Calculated properties

## copper(II) hexafluorosilicate (space group R3̄)
WC results
remark: doubtful: it includes the strain energy of another functional's geometry
ΔE_f: -2.5 eV atom⁻¹

## Cs2Na2Mg4Sb3As (space group I4mm)
DFT (PBEsol) results
ΔE_f: -0.5 eV atom⁻¹

## WNiP (space group P-62m), -3.6% uniaxial strain along [0001]
r2SCAN meta-GGA results
cell volume per atom: 12 Å^3/atom

## LaCrC₂ (space group Amm2), pressure: 4 GPa
OFR2 results
magnetic moment per atom: 0.4 μ_B/atom

## Sn₃SbO₄F₃ (space group R3)
HSE06 hybrid DFT results
calculated VBM–CBM gap: 3.5 eV

## B₈N₂AsP₃Sb₂ (space group C2)
SCAN results
calculated VBM–CBM gap: 1.6 eV

## ordered Zr₀.₅Ti₀.₅O₂ (space group I4₁md)
rigid-ion Morse (force field) results
cell volume per atom: 12 Å^3/atom

## Pb₂Hg₂STe₃ (space group P3m1), at the lattice parameters of Cd₂Hg₂STe₃
HSE06 hybrid DFT results
calculated VBM–CBM gap: 0.3 eV